Compound; Space group; Case; lab value; Method; Result
FeB; Pnma; -; density 6.75 g/cm³; DFT (PBEsol); "ρ 7.18 g/cm3; signed distance to the hull of all other phases (positive above) -60 meV/atom; density of states at the Fermi level 0.82 per eV per atom"
HgP2; P63/mmc; -; -; QSGW with the vertex; "vertex-corrected QSGW band gap 0.81 eV; minimum direct band gap from QSGW with vertex corrections 1.01 eV"
(100)-oriented rocksalt MgSe surface; Fm-3m; -; -; r²SCAN+rVV10; γ_surf 0.53 J m-2
Zn5CaSr3Na2Si5; R3m; -; -; r²SCAN+rVV10; ΔH_f -0.41 eV/atom
In5Mg3TlTe12; I-4; silver at an interstitial site (Ag_i); -; r²SCAN+rVV10; change in cell volume induced by one extra silver atom 40.3 Å3
calcite CaCO3; R-3c; -; -; r2SCAN meta-GGA; "E_ST (hole) 0.92 eV; single-particle level of the hole polaron measured from the VBM 2.10 eV"
ScLuSr3O6; C2; -; -; r2SCAN meta-GGA; compression modulus 100 GPa
V2MgO6; C2/c; -; -; r²SCAN+U; "ρ 3.04 g/cm3; signed distance to the hull of all other phases (positive above) -11 meV/atom"